| compound | space group | system | theory | result |
|---|---|---|---|---|
| PtSSe | C2/m | - | r2SCAN+D3(BJ) | lattice constant a 21.91 Å; lattice constant b 3.632 Å; lattice constant c 6.290 Å |
| RuTiZn | I4mm | - | r²SCAN | lattice constant a 3.178 Å; lattice constant c 8.523 Å |
| InMn4Zr | F-43m | - | r²SCAN | lattice constant a 7.471 Å |
| Pd9ZnZr2 | P4/mmm | Pd-site Li (Li_Pd) (site 4 of 4), 1 out of 36 | GGA-PBEsol | lattice constant a 3.940 Å; lattice constant c 11.73 Å; mean distance from the doped site to its 12 nearest neighbours 2.759 Å; change in volume per atom -0.200 % |
| Pd5V2 | C2/c | - | GGA-PBEsol | lattice constant a 12.12 Å; lattice constant b 4.666 Å; lattice constant c 6.987 Å; density 10.68 g/cm³; mean distance to the nearest neighbour 2.615 Å; β of the conventional cell 94.36 ° |
| Sr2AgCu3Sb4 | P-4m2 | - | r²SCAN | lattice constant a 4.610 Å; lattice constant c 10.97 Å |
| Pt2Si2TiZr | P-4m2 | Si-site N (N_Si) (site 2 of 2), 1 out of 8 | r²SCAN | lattice constant a 4.210 Å; lattice constant c 6.084 Å; mean distance from the doped site to its 4 nearest neighbours 2.340 Å; change in volume per atom 0.270 % |
| ordered Ga0.8Al0.2As | Cm | - | r²SCAN | lattice constant a 13.30 Å; lattice constant b 4.010 Å; lattice constant c 9.819 Å; density 4.960 g/cm³; mean distance to the nearest neighbour 2.453 Å; β of the conventional cell 119.5 ° |